Computed values

Crystal, Case, Functional, Remark, Result
ligand exchange [Cd(H2O)7]²⁺ + C5H7O2⁻ ⇄ [Cd(C5H7O2)(H2O)5]⁺ + 2 H2O in aqueous medium, "ligand, in any protonation state: acetylacetonate", r²SCAN-D4/SMD//B3LYP-D4 with no outer waters, the same calculation in ωB97M-V/SMD missed its lab check; the method's mean absolute error on like measurements is 8.8 log units, log10 of the complex formation constant at 25 °C 9.1
aqueous equilibrium [AgI2]⁻ + I⁻ ⇌ [AgI3]²⁻, -, ωB97M-V/C-PCM//B3LYP-D4 with no outer waters, the same calculation in ωB97M-V/SMD missed its lab check, log10 of the complex formation constant at 25 °C 1.2
[Au(H2O)4]³⁺ + C3H4N2 ⇌ [Au(C3H4N2)(H2O)3]³⁺ + H2O in water, "ligand, in any protonation state: pyrazole", DLPNO-CCSD(T)/CBS//B3LYP-D4 plus ωB97M-V/SMD solvation with no outer waters, the same calculation in ωB97M-V/SMD missed its lab check; the method's mean absolute error on like measurements is 9.5 log units, log10 of the complex formation constant at 25 °C 16.9
C6H4NO2⁻ binding to [Cu(H2O)4]⁺ in water to give [Cu(C6H4NO2)(H2O)] with release of 3 H2O, "ligand, in any protonation state: picolinate", r²SCAN-D4/SMD//B3LYP-D4 with 12 explicit outer waters, the same calculation in ωB97M-V/SMD missed its lab check; the method's mean absolute error on like measurements is 1.9 log units, log10 of the complex formation constant at 25 °C 8.0
binding of C2O4²⁻ to [Ga(C2O4)(H2O)4]⁺ in water to give [Ga(C2O4)2(H2O)2]⁻ and 2 H2O, "ligand, in any protonation state: oxalate", ωB97M-V/SMD//B3LYP-D4 with 12 explicit outer waters, this method missed its lab check; the method's mean absolute error on like measurements is 1.8 log units, log10 of the complex formation constant at 25 °C 6.3; standard reaction free energy ΔG° at 25 °C -35.7 kJ mol⁻¹
aqueous-phase conversion of [La(H2O)9]³⁺ to [La(HPO4)(H2O)7]⁺ by uptake of HPO4²⁻ and loss of 2 H2O, "ligand, in any protonation state: phosphate", PBE0-D3(BJ)/SMD//B3LYP-D4 with 12 explicit outer waters, the same calculation in ωB97M-V/SMD missed its lab check; the method's mean absolute error on like measurements is 2.2 log units, log10 of the complex formation constant at 25 °C 6.5
[Ru(H2O)6]³⁺ + CH4N2S ⇌ [Ru(CH4N2S)(H2O)5]³⁺ + H2O in water, "ligand, in any protonation state: thiourea", ωB97M-V/SMD//B3LYP-D4 with 12 explicit outer waters, this method missed its lab check; the method's mean absolute error on like measurements is 1.8 log units; a structure keeps a stray imaginary mode, log10 of the complex formation constant at 25 °C 5.7; standard reaction free energy ΔG° at 25 °C -32.5 kJ mol⁻¹
aqueous equilibrium [Zn(H2O)6]²⁺ + C10H12N2O8⁴⁻ ⇌ [Zn(C10H12N2O8)]²⁻ + 6 H2O, "ligand, in any protonation state: ethylenediaminetetraacetate", ωB97M-V/SMD//B3LYP-D4 with no outer waters, this method missed its lab check; the method's mean absolute error on like measurements is 8.1 log units, log10 of the complex formation constant at 25 °C 45.2; standard reaction free energy ΔG° at 25 °C -258.1 kJ mol⁻¹